Calculated properties

Calculations on Sr2Pb4(OH)2S5 [R-3m] with r2SCAN+rVV10 yield a formation energy per atom of -1.3 eV/atom.
With r2SCAN+rVV10, we obtain for monoclinic PbS [C2/m] a formation energy per atom of -0.6 eV/atom. In experiments on PbS (Fm-3m), the formation enthalpy is -100.4 kJ/mol, or -0.5203 eV/atom (298 K).